First-principles data

Y2Cu2Ga (C2/m), neutral Ga antisite on the Y site (GaY), 35-site supercell
functional: r²SCAN
near-Fermi-level density of states (DOS, window half-width ≈ 0.4 eV): 0.630 states/eV per atom